Task: estimate the rev-vdW-DF2 result for AlHCl2 adsorbed on Al/Ir-terminated IrAl(110) (remark: this method missed its lab check on binding energies; a bond is so stretched that an adsorbate may be little more than its pieces).
Answer: harmonic free energy of adsorption at 10 Pa (200 °C) -1.76 eV, harmonic free energy of adsorption at 10 Pa (300 °C) -1.51 eV and harmonic free energy of adsorption at 10 Pa (400 °C) -1.26 eV

Task: estimate the rev-vdW-DF2 result for MoO2(acac)2 adsorbed on Mo(110) (acac: acetylacetonate) (remark: this method missed its lab check on binding energies; some starts fell apart, so it may be short-lived).
Answer: harmonic free energy of adsorption at 10 Pa (200 °C) -4.35 eV, harmonic free energy of adsorption at 10 Pa (300 °C) -3.99 eV and harmonic free energy of adsorption at 10 Pa (400 °C) -3.64 eV

Task: estimate the rev-vdW-DF2 result for surface-bound Zn(C2H5)(hfacac) on Ir(111) (hfac: hexafluoroacetylacetonate) (remark: this method missed its lab check on binding energies; some starts fell apart, so it may be short-lived).
Answer: harmonic free energy of adsorption at 10 Pa (200 °C) -0.98 eV, harmonic free energy of adsorption at 10 Pa (300 °C) -0.64 eV and harmonic free energy of adsorption at 10 Pa (400 °C) -0.30 eV

Q: What does optB88-vdW//rev-vdW-DF2 give for SiFI3 adsorbed on Mo/Si-terminated tetragonal MoSi2(110) (remark: the same calculation in rev-vdW-DF2 missed its lab check on binding energies)?
A: The harmonic free energy of adsorption at 10 Pa (200 °C) is -1.77 eV, the harmonic free energy of adsorption at 10 Pa (300 °C) is -1.50 eV and the harmonic free energy of adsorption at 10 Pa (400 °C) is -1.23 eV.

Q: What does rev-vdW-DF2 give for AlF2I on Al-terminated Al3Ta(110) (remark: this method missed its lab check on binding energies)?
A: The harmonic free energy of adsorption at 10 Pa (200 °C) is -1.15 eV, the harmonic free energy of adsorption at 10 Pa (300 °C) is -0.88 eV and the harmonic free energy of adsorption at 10 Pa (400 °C) is -0.60 eV.

Q: What does rev-vdW-DF2 give for CuF_ads on copper (111) (remark: this method missed its lab check on binding energies)?
A: The harmonic free energy of adsorption at 10 Pa (200 °C) is -1.24 eV, the harmonic free energy of adsorption at 10 Pa (300 °C) is -1.01 eV and the harmonic free energy of adsorption at 10 Pa (400 °C) is -0.78 eV.

Task: estimate the r2SCAN+rVV10//rev-vdW-DF2 result for cyclo[CH2CH2CH2CH2CHCH] adsorbed on Al-terminated γ-TiAl(110) (remark: the same calculation in rev-vdW-DF2 missed its lab check on binding energies; the slab's lower magnetic state isn't used).
Answer: harmonic free energy of adsorption at 10 Pa (200 °C) 0.59 eV, harmonic free energy of adsorption at 10 Pa (300 °C) 0.83 eV and harmonic free energy of adsorption at 10 Pa (400 °C) 1.06 eV

Q: What does rev-vdW-DF2 give for Al(C2H5)2F on Al-terminated Al3Ti(110) (remark: this method missed its lab check on binding energies; some starts fell apart, so it may be short-lived)?
A: The harmonic free energy of adsorption at 10 Pa (200 °C) is -0.01 eV, the harmonic free energy of adsorption at 10 Pa (300 °C) is 0.27 eV and the harmonic free energy of adsorption at 10 Pa (400 °C) is 0.54 eV.

Q: What does RPBE//rev-vdW-DF2 give for BH2F adsorbed on Ru(0001) (remark: the same calculation in rev-vdW-DF2 missed its lab check on binding energies; a bond is so stretched that an adsorbate may be little more than its pieces)?
A: The harmonic free energy of adsorption at 10 Pa (200 °C) is -0.53 eV, the harmonic free energy of adsorption at 10 Pa (300 °C) is -0.30 eV and the harmonic free energy of adsorption at 10 Pa (400 °C) is -0.06 eV.

Q: What does optB88-vdW//rev-vdW-DF2 give for CH3NCCH2 on Al-terminated RuAl(100) (remark: the same calculation in rev-vdW-DF2 missed its lab check on binding energies)?
A: The harmonic free energy of adsorption at 10 Pa (200 °C) is -1.12 eV, the harmonic free energy of adsorption at 10 Pa (300 °C) is -0.82 eV and the harmonic free energy of adsorption at 10 Pa (400 °C) is -0.53 eV.

Q: What does r2SCAN+rVV10//rev-vdW-DF2 give for CH2CCH2_ads on platinum (111) (remark: the same calculation in rev-vdW-DF2 missed its lab check on binding energies)?
A: The harmonic free energy of adsorption at 10 Pa (200 °C) is -1.48 eV, the harmonic free energy of adsorption at 10 Pa (300 °C) is -1.20 eV and the harmonic free energy of adsorption at 10 Pa (400 °C) is -0.93 eV.

Q: What does optB88-vdW//rev-vdW-DF2 give for CH3CH2CH2CH3 on the N/Ti-terminated (100) surface of TiN (remark: the same calculation in rev-vdW-DF2 missed its lab check on binding energies)?
A: The harmonic free energy of adsorption at 10 Pa (200 °C) is 0.58 eV, the harmonic free energy of adsorption at 10 Pa (300 °C) is 0.80 eV and the harmonic free energy of adsorption at 10 Pa (400 °C) is 1.03 eV.

Task: estimate the rev-vdW-DF2 result for WOF2_ads on tungsten (110) (remark: this method missed its lab check on binding energies).
Answer: harmonic free energy of adsorption at 10 Pa (200 °C) -3.25 eV, harmonic free energy of adsorption at 10 Pa (300 °C) -2.97 eV and harmonic free energy of adsorption at 10 Pa (400 °C) -2.69 eV

Task: estimate the r2SCAN+rVV10//rev-vdW-DF2 result for CH3OH adsorbed on Co(0001) (remark: the same calculation in rev-vdW-DF2 missed its lab check on binding energies).
Answer: harmonic free energy of adsorption at 10 Pa (200 °C) 0.46 eV, harmonic free energy of adsorption at 10 Pa (300 °C) 0.69 eV and harmonic free energy of adsorption at 10 Pa (400 °C) 0.91 eV

Q: What does rev-vdW-DF2 give for Al(CH3)2Cl adsorbed on Rh(111) (remark: this method missed its lab check on binding energies; some starts fell apart, so it may be short-lived)?
A: The harmonic free energy of adsorption at 10 Pa (200 °C) is -0.60 eV, the harmonic free energy of adsorption at 10 Pa (300 °C) is -0.32 eV and the harmonic free energy of adsorption at 10 Pa (400 °C) is -0.04 eV.

Task: estimate the rev-vdW-DF2 result for SiI3CH3 adsorbed on Si-terminated ZrSi2(021) (axes c < a < b) (remark: this method missed its lab check on binding energies).
Answer: harmonic free energy of adsorption at 10 Pa (200 °C) 0.53 eV, harmonic free energy of adsorption at 10 Pa (300 °C) 0.80 eV and harmonic free energy of adsorption at 10 Pa (400 °C) 1.06 eV

Task: estimate the optB88-vdW//rev-vdW-DF2 result for H2/C54-TiSi2(111) (Si-terminated) (remark: the same calculation in rev-vdW-DF2 missed its lab check on binding energies).
Answer: harmonic free energy of adsorption at 10 Pa (200 °C) 0.60 eV, harmonic free energy of adsorption at 10 Pa (300 °C) 0.73 eV and harmonic free energy of adsorption at 10 Pa (400 °C) 0.86 eV

Task: estimate the rev-vdW-DF2 result for CH3CHCH2 on Si-terminated CoSi2(111) (remark: this method missed its lab check on binding energies).
Answer: harmonic free energy of adsorption at 10 Pa (200 °C) 0.68 eV, harmonic free energy of adsorption at 10 Pa (300 °C) 0.95 eV and harmonic free energy of adsorption at 10 Pa (400 °C) 1.22 eV

Q: What does optB88-vdW//rev-vdW-DF2 give for AlH2F on the Al/Rh-terminated (110) surface of RhAl (remark: the same calculation in rev-vdW-DF2 missed its lab check on binding energies)?
A: The harmonic free energy of adsorption at 10 Pa (200 °C) is -1.71 eV, the harmonic free energy of adsorption at 10 Pa (300 °C) is -1.47 eV and the harmonic free energy of adsorption at 10 Pa (400 °C) is -1.24 eV.

Task: estimate the rev-vdW-DF2 result for CH3 adsorbed on Mo/N-terminated β-Mo2N(001) (remark: this method missed its lab check on binding energies).
Answer: harmonic free energy of adsorption at 10 Pa (200 °C) -1.05 eV, harmonic free energy of adsorption at 10 Pa (300 °C) -0.81 eV and harmonic free energy of adsorption at 10 Pa (400 °C) -0.57 eV

Q: What does r2SCAN+rVV10//rev-vdW-DF2 give for Ir(EtCp)(cod) adsorbed on Si-terminated IrSi(011) (axes b < a < c) (cod: 1,5-cyclooctadiene) (remark: the same calculation in rev-vdW-DF2 missed its lab check on binding energies)?
A: The harmonic free energy of adsorption at 10 Pa (200 °C) is -0.17 eV, the harmonic free energy of adsorption at 10 Pa (300 °C) is 0.13 eV and the harmonic free energy of adsorption at 10 Pa (400 °C) is 0.43 eV.

Q: What does optB88-vdW//rev-vdW-DF2 give for cyclo[C(CHCH3)CHCHCHCH] adsorbed on Si-terminated NiSi2(111) (remark: the same calculation in rev-vdW-DF2 missed its lab check on binding energies)?
A: The harmonic free energy of adsorption at 10 Pa (200 °C) is -0.75 eV, the harmonic free energy of adsorption at 10 Pa (300 °C) is -0.45 eV and the harmonic free energy of adsorption at 10 Pa (400 °C) is -0.16 eV.

Q: What does RPBE//rev-vdW-DF2 give for AlH2I on the Al/Co-terminated (110) surface of CoAl (remark: the same calculation in rev-vdW-DF2 missed its lab check on binding energies; some starts fell apart, so it may be short-lived)?
A: The harmonic free energy of adsorption at 10 Pa (200 °C) is -1.75 eV, the harmonic free energy of adsorption at 10 Pa (300 °C) is -1.50 eV and the harmonic free energy of adsorption at 10 Pa (400 °C) is -1.26 eV.

Q: What does RPBE//rev-vdW-DF2 give for adsorbed H2O on the silicon-terminated (210) surface of HfSi (indexed with b < c < a) (remark: the same calculation in rev-vdW-DF2 missed its lab check on binding energies)?
A: The harmonic free energy of adsorption at 10 Pa (200 °C) is 0.50 eV, the harmonic free energy of adsorption at 10 Pa (300 °C) is 0.72 eV and the harmonic free energy of adsorption at 10 Pa (400 °C) is 0.93 eV.

Q: What does RPBE//rev-vdW-DF2 give for SiCl2_ads on nickel (111) (remark: the same calculation in rev-vdW-DF2 missed its lab check on binding energies)?
A: The harmonic free energy of adsorption at 10 Pa (200 °C) is -0.73 eV, the harmonic free energy of adsorption at 10 Pa (300 °C) is -0.48 eV and the harmonic free energy of adsorption at 10 Pa (400 °C) is -0.23 eV.

Task: estimate the r2SCAN+rVV10//rev-vdW-DF2 result for SiF2I2 on Si-terminated Mo5Si3(110) (remark: the same calculation in rev-vdW-DF2 missed its lab check on binding energies).
Answer: harmonic free energy of adsorption at 10 Pa (200 °C) 0.72 eV, harmonic free energy of adsorption at 10 Pa (300 °C) 0.97 eV and harmonic free energy of adsorption at 10 Pa (400 °C) 1.23 eV

Task: estimate the rev-vdW-DF2 result for SiO adsorbed on Si-terminated TaSi2(10-12) (remark: this method missed its lab check on binding energies).
Answer: harmonic free energy of adsorption at 10 Pa (200 °C) -1.45 eV, harmonic free energy of adsorption at 10 Pa (300 °C) -1.20 eV and harmonic free energy of adsorption at 10 Pa (400 °C) -0.95 eV

Task: estimate the r2SCAN+rVV10//rev-vdW-DF2 result for CH3CHNCH3 on the Al/Ni-terminated (110) surface of NiAl (remark: the same calculation in rev-vdW-DF2 missed its lab check on binding energies).
Answer: harmonic free energy of adsorption at 10 Pa (200 °C) 0.13 eV, harmonic free energy of adsorption at 10 Pa (300 °C) 0.37 eV and harmonic free energy of adsorption at 10 Pa (400 °C) 0.61 eV

Q: What does r2SCAN+rVV10//rev-vdW-DF2 give for cyclo[CH(CH3)CH2CH2CH2CH2]* on Al/Sc-terminated Al3Sc(111) (remark: the same calculation in rev-vdW-DF2 missed its lab check on binding energies)?
A: The harmonic free energy of adsorption at 10 Pa (200 °C) is 0.67 eV, the harmonic free energy of adsorption at 10 Pa (300 °C) is 0.91 eV and the harmonic free energy of adsorption at 10 Pa (400 °C) is 1.15 eV.

Q: What does rev-vdW-DF2 give for SiHF3* on Si-terminated PtSi(011) (setting with b < a < c) (remark: this method missed its lab check on binding energies)?
A: The harmonic free energy of adsorption at 10 Pa (200 °C) is 0.88 eV, the harmonic free energy of adsorption at 10 Pa (300 °C) is 1.09 eV and the harmonic free energy of adsorption at 10 Pa (400 °C) is 1.30 eV.

Task: estimate the optB88-vdW//rev-vdW-DF2 result for Si2Cl6 adsorbed on the (010) surface of NiSi with mixed Ni/Si termination (lattice parameters b < a < c) (remark: the same calculation in rev-vdW-DF2 missed its lab check on binding energies).
Answer: harmonic free energy of adsorption at 10 Pa (200 °C) 0.60 eV, harmonic free energy of adsorption at 10 Pa (300 °C) 0.86 eV and harmonic free energy of adsorption at 10 Pa (400 °C) 1.12 eV

Q: What does rev-vdW-DF2 give for SiH3Cl* on mixed Ru/Si-terminated RuSi(110) (CsCl structure) (remark: this method missed its lab check on binding energies; some starts fell apart, so it may be short-lived)?
A: The harmonic free energy of adsorption at 10 Pa (200 °C) is -0.48 eV, the harmonic free energy of adsorption at 10 Pa (300 °C) is -0.23 eV and the harmonic free energy of adsorption at 10 Pa (400 °C) is 0.01 eV.